First-principles data

| Formula | Symmetry | Case | Functional | Result |
|---|---|---|---|---|
| B33 PtHf | No. 63 | - | DFT-PBEsol | calculated E_gap 0.0 eV |
| Cu2InGaO4 | C2/m | - | DFT (r2SCAN) | V/N 12 A^3/atom |
| CoCdO₂ | No. 47 | - | DFT-PBE | a-axis lattice constant 3.219 Å; unit-cell parameter b 3.266 Å; lattice constant c 4.538 Å; crystal density 7.079 g/cm^3; mean distance to the closest neighbouring atom 2.269 Å |
| ordered Ba₀.₅Sr₀.₅ZrO₃ | No. 123 | - | DFT-PBE | V/N 15 A^3/atom |
| Al₂Sc₅N₇ | No. 166 | biaxially strained by +0.5% in the (0001) plane | PET-OMat-S (machine-learned potential) | elastic strain energy 0.796 meV per atom; avg. in-plane stress (+ = tension) 2.390 GPa |
| ZnCdSiO₄ | No. 74 | - | MACE-MPA-0 (machine-learned potential) | bulk elastic modulus 123 GPa |
| NiRu | No. 123 | cell parameters taken from RuIr | DFT-PBEsol | calculated E_gap 0.0 eV |
| Co4GeSi3 | R3 | - | DFT-PBEsol | V/N 11 A^3/atom |